Crystal & Case & Method & Remark & Result \\
\hline
Ge(110), with one H on each top Ge atom & etch step (*Ge)(*GeH)2GeF + HCl(g) → (*Ge)(*GeH)GeClF + *GeH2 (HCl breaking the Ge-Ge chain bond), 1.36 nm² cell & transition-state theory on HSE06-D3(BJ)//r2SCAN+rVV10 & r2SCAN+rVV10 missed its lab check on barriers & log10 of the rate of crossing the barrier in s⁻¹ (from the gas at 1 Torr, per free site, 25 °C) -25.3; log10 of the rate of crossing the barrier in s⁻¹ (from the gas at 1 Torr, per free site, 250 °C) -13.0; log10 of the rate of crossing the barrier in s⁻¹ (from the gas at 1 Torr, per free site, 600 °C) -6.4; log10 of the rate constant of crossing the barrier in s⁻¹ (from the adsorbed state, 25 °C) -21.1; log10 of the rate constant of crossing the barrier in s⁻¹ (from the adsorbed state, 250 °C) -6.7; log10 of the rate constant of crossing the barrier in s⁻¹ (from the adsorbed state, 600 °C) 1.0 \\
one-electron reduction of [Ir(OH)3(H2O)3]⁺ to [Ir(OH)2(H2O)4]⁺ with uptake of one H⁺ in water & - & ωB97M-V/SMD//B3LYP-D4 with 12 explicit outer waters & the method's mean absolute error on like measurements is 0.19 V & standard reduction potential vs SHE 1.14 V \\